With r2SCAN meta-GGA, we obtain for an O atom (bonded to 1 In, 1 Ga and 1 Zn at 1.87 to 2.11 Å) in a-InGaZnO₄ (low density, 5.24 g/cc) (pristine, quenched model 4) (remark: such values missed their lab check; a learned potential made the glass) a NQCC C_Q for ¹⁷O of 4.36 MHz and an EFG asymmetry parameter η of 0.28.